Computed values

- diindium tritelluride (Pnnm): r2SCAN+rVV10 volumetric mass density 5.60 g/cc, E_hull (compound itself excluded from the hull) 42 meV per atom, E_coh per atom 2.94 eV per atom; vs expt.: In2Te3 (F-43m): cohesive energy = 2.72 eV per atom (heats of formation); In2Te3 (sphalerite, F-43m): density = 5.8 g/cm³ (high-temperature form)
- ordered LiBr₀.₇₅Cl₀.₂₅ (I4̄2m): r2SCANh total magnetic moment per atom 0.00 Bohr magnetons per atom
- Ag2MgO2 (P41212): r2SCAN meta-GGA ΔEf -1.24 eV per atom
- Ba₂ThP₂ (R3̄m): anisotropic Eliashberg theory in PBEsol critical temperature within the anisotropic Migdal–Eliashberg formalism 0.0 K